* Bi1 Br1 Po1 (#156), +3% axial strain along [11-20] at fixed cross-section: r2SCAN+rVV10 average electron effective mass 0.14 mₑ
* Na4TeO5 (I4), +1% biaxial strain in the (110) plane, other dimensions held: HLE16 average electron effective mass 0.97 mₑ
* Br4 Cu1 In1 (#82): AM05 average electron effective mass 0.50 mₑ
* C3H3BrN2O3 (#11): r2SCAN+D3(BJ) average electron effective mass 4.55 mₑ
* Hf1 Se10 Sn4 (#164), +1.5% (0001) biaxial strain: r2SCAN+D3(BJ) average electron effective mass 0.47 mₑ
* Cl6 Mg2 Pb1 (#162), -1.5% (0001) biaxial strain: hybrid DFT (HSE06) average electron effective mass 0.85 mₑ
* Au2 P1 Rb1 Se4 (#23), +2.25% (001) biaxial strain: MVS average electron effective mass 0.93 mₑ
* SbOBr (antimonyl bromide) (#129): rev-vdW-DF2 average electron effective mass 0.39 mₑ
* Br1 Ca2 Ga1 O3 (#129), 9 GPa: DFT (PBEsol) average electron effective mass 0.60 mₑ
* GaAl4AsSb4 (Imm2), at 2 GPa: DFT (r2SCAN) average electron effective mass 0.16 mₑ
* Al3 As5 Ga4 P2 (#44): TASK average electron effective mass 0.26 mₑ
* NaHSe (sodium hydroselenide) (#11), [001], [010] shear strain component = +2.25%: hybrid DFT (HSE06) average electron effective mass 0.28 mₑ
* K2TeO4 (potassium tellurate(VI)) (#139), cell parameters taken from Rb2TeO4: LMBJ average electron effective mass 1.04 mₑ
* Mg5 Se3 Te3 Zn1 (#156): DFT (PBEsol) average electron effective mass 0.17 mₑ
* Ca2 O3 Zn1 (#164): hybrid DFT (HSE06) average electron effective mass 0.38 mₑ
* Cl1 I2 Na3 (#44): DFT (PBEsol) average electron effective mass 0.38 mₑ